First-principles data

GaP:Si (F-43m, N_Si = 3.9×10²⁰ cm⁻³, 1.56% of Ga sites), periodic dopants in charge state q = 0, undoped lattice parameters from r2SCAN, w/o SOC; LAK on r2SCAN geometries (remark: not checked against measurements); free electrons per dopant: 1